Computed values

According to DFT (r2SCAN), the neutral point defect v$_{Ir}$ in Mg$_{2}$IrAl$_{3}$ [R$\bar{3}$m] (24-atom cell, from the pure elements) has a defect formation energy of 2.66 eV. According to WC, a neutral As vacancy (site 2 of 3) in In4Ga4As3Sb5 [Pmm2] (32-atom cell, from the pure elements) (remark: doubtful: it includes the strain energy of another functional's geometry) has a defect formation energy of 2.38 eV. According to r2SCAN+rVV10, the neutral point defect v$_{Ga}$ in Mn$_{2}$Ga$_{2}$S$_{5}$ [P$\bar{3}$m1] (36-atom cell, from the pure elements) (remark: not the ground state) has a defect formation energy of 2.54 eV. At the DFT (LDA) level, the neutral point defect v$_{Al}$ in AlBN$_{2}$ [P$\bar{4}$m2] (32-atom cell, from the pure elements) (remark: doubtful: it includes the strain energy of another functional's geometry) shows a defect formation energy of 7.70 eV. According to hybrid DFT (HSE06), a neutral In vacancy in Y3Rh2AgIn3 [P31m] (27-atom cell, from the pure elements) (remark: doubtful: it includes the strain energy of another functional's geometry) has a defect formation energy of 1.13 eV. According to hybrid DFT (HSE06), a neutral Cr-on-Ca antisite in Ca2Cr3O8 [C2/m] (26-atom cell, from the pure elements) (remark: doubtful: it includes the strain energy of another functional's geometry) has a defect formation energy of 3.08 eV. According to SevenNet-l3i5 (machine-learned potential), the neutral point defect Hf$_{Ir}$ in HfIr$_{3}$B$_{4}$ [P6$_{3}$/m] (32-atom cell, from the pure elements) has a defect formation energy of -0.43 eV. According to DFT (PBEsol), the neutral point defect v$_{Au}$ in Ba$_{3}$Au$_{2}$Zn$_{2}$P$_{4}$ [P$\bar{3}$m1] (33-atom cell, from the pure elements) has a defect formation energy of 0.96 eV. According to DFT (LDA), a neutral Al-on-As antisite in InAlPAs [P-4m2] (32-atom cell, from the pure elements) (remark: doubtful: it includes the strain energy of another functional's geometry) has a defect formation energy of 2.67 eV. At the OFR2 level, the neutral point defect v$_{Cs}$ in CsAuTe$_{2}$Se [C2/c] (40-atom cell, from the pure elements) (remark: doubtful: it includes the strain energy of another functional's geometry) shows a defect formation energy of 3.20 eV. According to MACE-MPA-0 (machine-learned potential), a neutral Si vacancy in SrNi3Si2 [P63/mmc] (36-atom cell, from the pure elements) has a defect formation energy of 2.47 eV. According to optB88-vdW, the neutral point defect v$_{Ta}$ (next to 5 As, 3 P and 3 Ta) in Ta$_{3}$MoAs$_{4}$P$_{4}$ [Cm] (36-atom cell, from the pure elements) (remark: doubtful: it includes the strain energy of another functional's geometry) has a defect formation energy of 4.06 eV. At the r2SCAN+D4 level, a neutral Cs vacancy in Cs2SbOF5 [I4mm] (36-atom cell, from the pure elements) shows a defect formation energy of 5.81 eV. At the DFT (LDA) level, the neutral point defect Si$_{C}$ in Zr$_{4}$SiC$_{2}$ [P2$_{1}$/m] (28-atom cell, from the pure elements) (remark: doubtful: it includes the strain energy of another functional's geometry) shows a defect formation energy of 1.15 eV. According to SevenNet-l3i5 (machine-learned potential), the neutral point defect v$_{Ta}$ in Ti$_{5}$Ta$_{2}$Pd [Fmm2] (32-atom cell, from the pure elements) (remark: doubtful) has a defect formation energy of 1.02 eV. According to WC, the neutral point defect Ge$_{i}$ in Ge$_{2}$Si$_{5}$ [I$\bar{4}$m2] (70-atom cell, Ge-rich) (remark: doubtful: it includes the strain energy of another functional's geometry) has a defect formation energy of 3.32 eV. At the DFT (r2SCAN) level, the neutral point defect v$_{Ru}$ in RuNiCu$_{2}$Al$_{4}$ [Amm2] (32-atom cell, from the pure elements) shows a defect formation energy of 1.67 eV. At the GAM level, the neutral point defect v$_{La}$ in BeLa$_{3}$CrS$_{7}$ [P6$_{3}$] (24-atom cell, from the pure elements) (remark: not the ground state) shows a defect formation energy of 8.29 eV. According to DFT (LDA), a neutral Ne interstitial in BaOsTeO6 [P312] (27-atom cell, from the pure elements) (remark: doubtful: it includes the strain energy of another functional's geometry) has a defect formation energy of 0.39 eV. According to r2SCAN+SOC, a neutral Zr interstitial in HfZrTiPd4As4 [P1] (33-atom cell, from the pure elements) (remark: doubtful: it includes the strain energy of another functional's geometry) has a defect formation energy of -1.58 eV. According to r2SCAN+D4, the neutral point defect v$_{In}$ (site 6 of 6) in In$_{3}$N$_{2}$As [Cm] (36-atom cell, from the pure elements) (remark: doubtful: it includes the strain energy of another functional's geometry) has a defect formation energy of 2.29 eV. According to MACE-MPA-0 (machine-learned potential), the neutral point defect Zn$_{i}$ in Zn$_{6}$SSe$_{2}$Te$_{3}$ [Cm] (24-atom cell, from the pure elements) has a defect formation energy of 1.84 eV. According to DFT (PBEsol), the neutral point defect Ca$_{i}$ in RbCaVCl$_{6}$ [P312] (27-atom cell, from the pure elements) has a defect formation energy of -4.03 eV. At the DFT (PBEsol) level, the neutral point defect H$_{i}$ in Sc$_{4}$CSb$_{2}$ [I4/mmm] (35-atom cell, from the pure elements) shows a defect formation energy of 0.22 eV.